rhombohedral Ag₃Al₄ (space group R3), neutral Ag on the Al site (site 1 of 2), periodic cell with 28 atoms by r2SCAN -> average outward displacement of the defect's nearest neighbors 0.017 Å, maximum host-atom displacement Δr_max 0.052 Å
Sn2Ge2SSe7 (space group P3m1), neutral Se vacancy (site 6 of 7), 36-atom cell by r2SCAN+D3(BJ) -> average outward displacement of the defect's nearest neighbors 0.027 Å, maximum host-atom displacement Δr_max 0.569 Å
demicheleite-(Cl) (bismuth sulfochloride), neutral Bi vacancy, periodic cell with 24 atoms by rev-vdW-DF2 -> average outward displacement of the defect's nearest neighbors -0.514 Å, maximum host-atom displacement Δr_max 2.264 Å
rhombohedral Ce₄Fe₃B₆ (space group R-3m), neutral Fe vacancy (6-fold site), periodic cell with 52 atoms by PBEsol -> average outward displacement of the defect's nearest neighbors -0.054 Å, maximum host-atom displacement Δr_max 0.104 Å
tetragonal MgZrGa₂ (space group P4/mmm), neutral Ga vacancy, periodic cell with 32 atoms by r2SCAN -> average outward displacement of the defect's nearest neighbors -0.025 Å, maximum host-atom displacement Δr_max 0.126 Å
tetragonal MgSc₂Al₉ (space group P4/mmm), neutral Sc on the Mg site, periodic cell with 48 atoms by r2SCAN -> average outward displacement of the defect's nearest neighbors 0.006 Å, maximum host-atom displacement Δr_max 0.022 Å
cubic Fr₂NaTlCl₆ (space group Fm-3m), neutral Tl on the Na site, periodic cell with 40 atoms by r2SCAN -> average outward displacement of the defect's nearest neighbors 0.071 Å, maximum host-atom displacement Δr_max 0.071 Å
tetragonal CaLaY₂Ru (space group P4/mmm), neutral Ca on the La site, periodic cell with 30 atoms by r2SCAN -> average outward displacement of the defect's nearest neighbors 0.262 Å, maximum host-atom displacement Δr_max 0.262 Å
CaIr2SiGe (space group P4/nmm), neutral Ir-on-Ge antisite, 30-atom cell by r2SCAN -> average outward displacement of the defect's nearest neighbors 0.068 Å, maximum host-atom displacement Δr_max 0.076 Å
triclinic ordered SnS₁.₅Te₀.₅ (space group P1), neutral Te vacancy (site 2 of 2), periodic cell with 24 atoms by r2SCAN+D3(BJ) -> average outward displacement of the defect's nearest neighbors -0.004 Å, maximum host-atom displacement Δr_max 0.552 Å
grattarolaite (Fe₃PO₇) (space group R3m), neutral P on the Fe site, periodic cell with 33 atoms by r2SCAN (remark: not the ground state) -> average outward displacement of the defect's nearest neighbors -0.316 Å, maximum host-atom displacement Δr_max 0.793 Å
monoclinic HfTiMo₂N₂ (space group Pm), neutral Hf vacancy, periodic cell with 24 atoms by r2SCAN -> average outward displacement of the defect's nearest neighbors 0.017 Å, maximum host-atom displacement Δr_max 0.186 Å
trigonal Hf₃Ti₃Ge₂Si (space group P31m), neutral Ti vacancy, periodic cell with 27 atoms by r2SCAN -> average outward displacement of the defect's nearest neighbors -0.026 Å, maximum host-atom displacement Δr_max 0.225 Å
Ta2NbN3 (space group Amm2), neutral Nb vacancy, 30-atom cell by r2SCAN -> average outward displacement of the defect's nearest neighbors 0.114 Å, maximum host-atom displacement Δr_max 0.137 Å
trigonal NbTi₂Si₂C₅ (space group P3m1), neutral C vacancy (next to 3 Nb and 1 Si), periodic cell with 30 atoms by r2SCAN -> average outward displacement of the defect's nearest neighbors -0.182 Å, maximum host-atom displacement Δr_max 0.196 Å
Ba2SrAg2 (space group P4/mbm), neutral Ba-on-Sr antisite, 30-atom cell by r2SCAN -> average outward displacement of the defect's nearest neighbors 0.053 Å, maximum host-atom displacement Δr_max 0.053 Å
trigonal Sc₄InGa₃N₈ (space group P3m1), neutral N vacancy (site 7 of 8), periodic cell with 48 atoms by r2SCAN -> average outward displacement of the defect's nearest neighbors -0.022 Å, maximum host-atom displacement Δr_max 0.124 Å
Au4In4Sn3Sb (space group P1), neutral Sb-on-In antisite (next to 4 Au, 3 In and 3 Sn), 36-atom cell by r2SCAN -> average outward displacement of the defect's nearest neighbors 0.041 Å, maximum host-atom displacement Δr_max 0.072 Å
hexagonal TaNiGe (space group P-62m), neutral Ta on the Ni site, periodic cell with 27 atoms by r2SCAN -> average outward displacement of the defect's nearest neighbors 0.036 Å, maximum host-atom displacement Δr_max 0.205 Å
D019 titanium trialuminide, neutral Al vacancy, periodic cell with 48 atoms by r2SCAN -> average outward displacement of the defect's nearest neighbors -0.023 Å, maximum host-atom displacement Δr_max 0.072 Å
monoclinic Ag₂Al (space group Cm), neutral Al vacancy (site 1 of 2), periodic cell with 36 atoms by r2SCAN -> average outward displacement of the defect's nearest neighbors -0.025 Å, maximum host-atom displacement Δr_max 0.053 Å
tetragonal Mg₂ScPd₃ (space group P4/mmm), neutral Pd vacancy (next to 8 Mg and 6 Pd), periodic cell with 48 atoms by r2SCAN -> average outward displacement of the defect's nearest neighbors 0.004 Å, maximum host-atom displacement Δr_max 0.070 Å
trigonal NiCu₂Zn₃ (space group P-3m1), neutral Ni on the Zn site (next to 5 Cu and 3 Ni), periodic cell with 36 atoms by r2SCAN -> average outward displacement of the defect's nearest neighbors -0.020 Å, maximum host-atom displacement Δr_max 0.036 Å
W2MoCo3 (space group Pmm2), neutral Co vacancy (next to 6 Co, 1 Mo and 5 W), 36-atom cell by r2SCAN -> average outward displacement of the defect's nearest neighbors -0.029 Å, maximum host-atom displacement Δr_max 0.108 Å